Calculated properties

| crystal | system | method | remark | result |
|---|---|---|---|---|
| single gas-phase pair of neutral Ne and Sn atoms | lowest-lying state found, measured from the free-atom dissociation limit | scalar-relativistic CCSD(T) | not checked against measurements | interaction energy at a separation of 1.8 Å 2.722 eV; interaction energy at a separation of 2 Å 1.278 eV; interaction energy at a separation of 2.2 Å 0.606 eV; interaction energy at a separation of 2.4 Å 0.280 eV; interaction energy at a separation of 2.6 Å 0.121 eV; interaction energy at a separation of 2.8 Å 0.044 eV |
| an isolated pair of neutral Fe and I atoms | lowest electronic state found, relative to the separate atoms | scalar-relativistic MP2 | not checked against measurements | interaction energy at a separation of 1.1 Å 104.5 eV; interaction energy at a separation of 1.3 Å 44.96 eV; interaction energy at a separation of 1.4 Å 28.60 eV; interaction energy at a separation of 1.5 Å 17.86 eV; interaction energy at a separation of 1.6 Å 10.71 eV; interaction energy at a separation of 1.8 Å 2.695 eV |
| single gas-phase pair of neutral C and Ne atoms | lowest-lying state found, measured from the free-atom dissociation limit | scalar-relativistic CCSD(T) | not checked against measurements | interaction energy at a separation of 1.3 Å 3.743 eV; interaction energy at a separation of 1.4 Å 2.678 eV; interaction energy at a separation of 1.5 Å 1.918 eV; interaction energy at a separation of 1.6 Å 1.364 eV; interaction energy at a separation of 1.8 Å 0.666 eV; interaction energy at a separation of 2 Å 0.306 eV |
| pair of neutral Li atoms in vacuum | lowest-lying state found, measured from the free-atom dissociation limit | scalar-relativistic ωB97M-V | not checked against measurements | interaction energy at a separation of 0.6 Å 28.84 eV; interaction energy at a separation of 0.7 Å 18.24 eV; interaction energy at a separation of 0.8 Å 12.16 eV; interaction energy at a separation of 0.9 Å 8.565 eV; interaction energy at a separation of 1 Å 6.336 eV; interaction energy at a separation of 1.1 Å 4.850 eV |
| an isolated pair of neutral Hf and Pt atoms | lowest electronic state found, relative to the separate atoms | scalar-relativistic LDA | not checked against measurements | interaction energy at a separation of 0.45 Å 7409.1 eV; interaction energy at a separation of 0.5 Å 5208.8 eV; interaction energy at a separation of 0.6 Å 2628.4 eV; interaction energy at a separation of 0.7 Å 1425.6 eV; interaction energy at a separation of 0.8 Å 806.9 eV; interaction energy at a separation of 0.9 Å 468.7 eV |
| single gas-phase pair of neutral Si and S atoms | lowest-lying state found, measured from the free-atom dissociation limit | scalar-relativistic Hartree-Fock | not checked against measurements | interaction energy at a separation of 1.5 Å 1.897 eV; interaction energy at a separation of 1.6 Å -1.113 eV |
| an isolated pair of neutral Ge and Se atoms | lowest electronic state found, relative to the separate atoms | scalar-relativistic ωB97M-V | not checked against measurements | interaction energy at a separation of 0.25 Å 11011.1 eV; interaction energy at a separation of 0.3 Å 7175.6 eV; interaction energy at a separation of 0.35 Å 4755.8 eV; interaction energy at a separation of 0.4 Å 3306.7 eV; interaction energy at a separation of 0.45 Å 2373.7 eV; interaction energy at a separation of 0.5 Å 1725.8 eV |
| an isolated pair of neutral Rb and Zr atoms | lowest electronic state found, relative to the separate atoms | scalar-relativistic PBE0 | not checked against measurements | interaction energy at a separation of 2.2 Å 1.844 eV; interaction energy at a separation of 2.4 Å 0.717 eV; interaction energy at a separation of 2.6 Å 0.126 eV; interaction energy at a separation of 2.8 Å -0.241 eV; interaction energy at a separation of 3 Å -0.476 eV |
| single gas-phase pair of neutral P and Ca atoms | lowest-lying state found, measured from the free-atom dissociation limit | scalar-relativistic r²SCAN | not checked against measurements | interaction energy at a separation of 1 Å 80.36 eV; interaction energy at a separation of 1.1 Å 51.09 eV; interaction energy at a separation of 1.2 Å 32.76 eV; interaction energy at a separation of 1.3 Å 21.37 eV; interaction energy at a separation of 1.4 Å 14.21 eV; interaction energy at a separation of 1.5 Å 9.450 eV |
| single gas-phase pair of neutral Mo and La atoms | lowest-lying state found, measured from the free-atom dissociation limit | scalar-relativistic LDA | not checked against measurements | interaction energy at a separation of 0.8 Å 631.1 eV; interaction energy at a separation of 0.9 Å 397.0 eV; interaction energy at a separation of 1 Å 251.4 eV; interaction energy at a separation of 1.1 Å 157.5 eV; interaction energy at a separation of 1.2 Å 98.68 eV; interaction energy at a separation of 1.3 Å 60.76 eV |
| single gas-phase pair of neutral H and Ti atoms | lowest-lying state found, measured from the free-atom dissociation limit | scalar-relativistic LDA | not checked against measurements | interaction energy at a separation of 0.6 Å 37.79 eV; interaction energy at a separation of 0.7 Å 22.13 eV; interaction energy at a separation of 0.8 Å 13.07 eV; interaction energy at a separation of 0.9 Å 7.478 eV; interaction energy at a separation of 1 Å 3.808 eV; interaction energy at a separation of 1.1 Å 1.349 eV |
| single gas-phase pair of neutral Zn and Ru atoms | lowest-lying state found, measured from the free-atom dissociation limit | scalar-relativistic PBE0 | not checked against measurements | interaction energy at a separation of 2.2 Å -0.122 eV; interaction energy at a separation of 2.4 Å -0.486 eV |
| single gas-phase pair of neutral S and Pb atoms | lowest-lying state found, measured from the free-atom dissociation limit | scalar-relativistic ωB97M-V | not checked against measurements; lacks spin-orbit coupling, which matters here | interaction energy at a separation of 1 Å 154.5 eV; interaction energy at a separation of 1.1 Å 100.6 eV; interaction energy at a separation of 1.2 Å 66.06 eV; interaction energy at a separation of 1.3 Å 42.99 eV; interaction energy at a separation of 1.4 Å 27.19 eV; interaction energy at a separation of 1.5 Å 16.25 eV |
| single gas-phase pair of neutral H and Na atoms | lowest-lying state found, measured from the free-atom dissociation limit | scalar-relativistic CCSD(T) | not checked against measurements | interaction energy at a separation of 0.25 Å 181.8 eV; interaction energy at a separation of 0.3 Å 119.9 eV; interaction energy at a separation of 0.35 Å 82.29 eV; interaction energy at a separation of 0.4 Å 58.60 eV; interaction energy at a separation of 0.45 Å 43.22 eV; interaction energy at a separation of 0.5 Å 32.96 eV |
| an isolated pair of neutral Ne and Pb atoms | lowest electronic state found, relative to the separate atoms | scalar-relativistic Hartree-Fock | not checked against measurements; lacks spin-orbit coupling, which matters here | interaction energy at a separation of 1.5 Å 12.59 eV; interaction energy at a separation of 1.6 Å 8.387 eV; interaction energy at a separation of 1.8 Å 3.851 eV; interaction energy at a separation of 2 Å 1.834 eV; interaction energy at a separation of 2.2 Å 0.895 eV; interaction energy at a separation of 2.4 Å 0.442 eV |
| single gas-phase pair of neutral F and Sc atoms | lowest-lying state found, measured from the free-atom dissociation limit | scalar-relativistic r²SCAN | not checked against measurements | interaction energy at a separation of 0.4 Å 863.9 eV; interaction energy at a separation of 0.45 Å 640.9 eV; interaction energy at a separation of 0.5 Å 471.7 eV; interaction energy at a separation of 0.6 Å 253.2 eV; interaction energy at a separation of 0.7 Å 139.5 eV; interaction energy at a separation of 0.8 Å 79.92 eV |
| single gas-phase pair of neutral I and Lu atoms | lowest-lying state found, measured from the free-atom dissociation limit | scalar-relativistic CCSD(T) | not checked against measurements | interaction energy at a separation of 1.2 Å 131.1 eV; interaction energy at a separation of 1.3 Å 88.73 eV; interaction energy at a separation of 1.4 Å 61.05 eV; interaction energy at a separation of 1.5 Å 42.20 eV; interaction energy at a separation of 1.6 Å 28.41 eV; interaction energy at a separation of 1.8 Å 11.45 eV |
| single gas-phase pair of neutral S and Hf atoms | lowest-lying state found, measured from the free-atom dissociation limit | scalar-relativistic LDA | not checked against measurements; lacks spin-orbit coupling, which matters here | interaction energy at a separation of 1.5 Å 7.567 eV; interaction energy at a separation of 1.6 Å 1.632 eV; interaction energy at a separation of 1.8 Å -4.841 eV; interaction energy at a separation of 2 Å -7.171 eV |
| single gas-phase pair of neutral Ar and Co atoms | lowest-lying state found, measured from the free-atom dissociation limit | scalar-relativistic PBE0 | not checked against measurements | interaction energy at a separation of 1.8 Å 2.468 eV; interaction energy at a separation of 2 Å 1.243 eV; interaction energy at a separation of 2.2 Å 0.701 eV; interaction energy at a separation of 2.4 Å 0.471 eV; interaction energy at a separation of 2.6 Å 0.358 eV; interaction energy at a separation of 2.8 Å 0.259 eV |
| single gas-phase pair of neutral He and Os atoms | lowest-lying state found, measured from the free-atom dissociation limit | scalar-relativistic CCSD(T) | not checked against measurements; lacks spin-orbit coupling, which matters here | interaction energy at a separation of 0.6 Å 140.8 eV; interaction energy at a separation of 0.7 Å 81.70 eV; interaction energy at a separation of 0.8 Å 48.74 eV; interaction energy at a separation of 0.9 Å 29.39 eV; interaction energy at a separation of 1 Å 17.71 eV; interaction energy at a separation of 1.1 Å 10.65 eV |
| single gas-phase pair of neutral O and Kr atoms | lowest-lying state found, measured from the free-atom dissociation limit | scalar-relativistic CCSD(T) | not checked against measurements | interaction energy at a separation of 2.8 Å 0.053 eV |
| single gas-phase pair of neutral Ti and Mn atoms | lowest-lying state found, measured from the free-atom dissociation limit | scalar-relativistic Hartree-Fock | not checked against measurements | interaction energy at a separation of 1.1 Å 39.66 eV; interaction energy at a separation of 1.2 Å 27.18 eV; interaction energy at a separation of 1.3 Å 19.35 eV; interaction energy at a separation of 1.4 Å 14.12 eV; interaction energy at a separation of 1.5 Å 10.71 eV; interaction energy at a separation of 1.6 Å 8.401 eV |
| an isolated pair of neutral Ba and Re atoms | lowest electronic state found, relative to the separate atoms | scalar-relativistic LDA | not checked against measurements | interaction energy at a separation of 0.4 Å 8759.9 eV; interaction energy at a separation of 0.45 Å 6072.6 eV; interaction energy at a separation of 0.5 Å 4361.5 eV; interaction energy at a separation of 0.6 Å 2402.3 eV; interaction energy at a separation of 0.7 Å 1377.7 eV; interaction energy at a separation of 0.8 Å 816.0 eV |
| an isolated pair of neutral Li and Pd atoms | lowest electronic state found, relative to the separate atoms | scalar-relativistic LDA | not checked against measurements | interaction energy at a separation of 0.1 Å 9306.6 eV; interaction energy at a separation of 0.125 Å 6407.8 eV; interaction energy at a separation of 0.15 Å 4641.6 eV; interaction energy at a separation of 0.2 Å 2730.6 eV; interaction energy at a separation of 0.25 Å 1768.7 eV; interaction energy at a separation of 0.3 Å 1190.3 eV |
| single gas-phase pair of neutral Na and Te atoms | lowest-lying state found, measured from the free-atom dissociation limit | scalar-relativistic ωB97M-V | not checked against measurements | interaction energy at a separation of 1.3 Å 28.12 eV; interaction energy at a separation of 1.4 Å 19.32 eV; interaction energy at a separation of 1.5 Å 13.35 eV; interaction energy at a separation of 1.6 Å 9.142 eV; interaction energy at a separation of 1.8 Å 3.832 eV; interaction energy at a separation of 2 Å 0.959 eV |
| single gas-phase pair of neutral Rh and Pd atoms | lowest-lying state found, measured from the free-atom dissociation limit | scalar-relativistic MP2 | not checked against measurements | interaction energy at a separation of 0.4 Å 5650.1 eV; interaction energy at a separation of 0.6 Å 1693.6 eV; interaction energy at a separation of 0.7 Å 976.8 eV; interaction energy at a separation of 0.8 Å 560.3 eV; interaction energy at a separation of 0.9 Å 330.3 eV; interaction energy at a separation of 1 Å 200.6 eV |
| single gas-phase pair of neutral He and Re atoms | lowest-lying state found, measured from the free-atom dissociation limit | scalar-relativistic CCSD(T) | not checked against measurements | interaction energy at a separation of 0.125 Å 6317.6 eV; interaction energy at a separation of 0.15 Å 4512.7 eV; interaction energy at a separation of 0.2 Å 2499.1 eV; interaction energy at a separation of 0.25 Å 1516.2 eV; interaction energy at a separation of 0.3 Å 990.8 eV; interaction energy at a separation of 0.35 Å 680.4 eV |
| an isolated pair of neutral Zn and Cs atoms | lowest electronic state found, relative to the separate atoms | scalar-relativistic PBE0 | not checked against measurements | interaction energy at a separation of 1.3 Å 52.69 eV; interaction energy at a separation of 1.4 Å 36.63 eV; interaction energy at a separation of 1.5 Å 25.81 eV; interaction energy at a separation of 1.6 Å 18.44 eV; interaction energy at a separation of 1.8 Å 9.860 eV; interaction energy at a separation of 2 Å 5.601 eV |
| single gas-phase pair of neutral Rh and Cs atoms | lowest-lying state found, measured from the free-atom dissociation limit | scalar-relativistic PBE0 | not checked against measurements | interaction energy at a separation of 0.8 Å 680.2 eV; interaction energy at a separation of 0.9 Å 432.7 eV; interaction energy at a separation of 1 Å 273.3 eV; interaction energy at a separation of 1.1 Å 171.6 eV; interaction energy at a separation of 1.2 Å 107.6 eV; interaction energy at a separation of 1.3 Å 67.38 eV |
| single gas-phase pair of neutral Li and Kr atoms | lowest-lying state found, measured from the free-atom dissociation limit | scalar-relativistic MP2 | not checked against measurements | interaction energy at a separation of 1.4 Å 8.045 eV; interaction energy at a separation of 1.5 Å 5.511 eV; interaction energy at a separation of 1.6 Å 3.767 eV; interaction energy at a separation of 1.8 Å 1.770 eV; interaction energy at a separation of 2 Å 0.863 eV; interaction energy at a separation of 2.2 Å 0.459 eV |
| single gas-phase pair of neutral Li and O atoms | lowest-lying state found, measured from the free-atom dissociation limit | scalar-relativistic ωB97M-V | not checked against measurements | interaction energy at a separation of 1.2 Å -1.324 eV; interaction energy at a separation of 1.3 Å -2.476 eV |
| single gas-phase pair of neutral Ni and Cu atoms | lowest-lying state found, measured from the free-atom dissociation limit | scalar-relativistic ωB97M-V | not checked against measurements | interaction energy at a separation of 0.25 Å 8545.7 eV; interaction energy at a separation of 0.3 Å 5534.4 eV; interaction energy at a separation of 0.35 Å 3792.0 eV; interaction energy at a separation of 0.4 Å 2575.0 eV; interaction energy at a separation of 0.45 Å 1759.6 eV; interaction energy at a separation of 0.5 Å 1233.3 eV |